Simulation summary

1. LaRhSi2 (Cmcm, #63), (110) surface plane, La-terminated, with Si beneath: r²SCAN surface energy 1.4 J/m²